Calculated properties

Within PBEsol, ZnInGa (P4/nmm) is found to have a mean density of states in a window of roughly ±0.2 eV centred on EF of 0.380 states/eV per atom.

Within PBEsol, Ga2Au3B (Pmm2, #25) is found to have a volume per atom of 15.9 Å³ per atom.